Q: What does B3LYP-D4/C-PCM give for the second transition state in the aqueous oxidation of the Ge-H bond of Ge(SiH3)2(OH)-H (a cluster model of SiGe) by H2O2 (3 further explicit waters, etchant at 1 mol/L, multistep oxidation; at this point: H-O forms, Ge-H breaks and O-O breaks)?
A: The d(Ge–H) for the bond to the leaving group is 1.612 angstrom and the magnitude of the unstable-mode frequency is 726 cm^-1.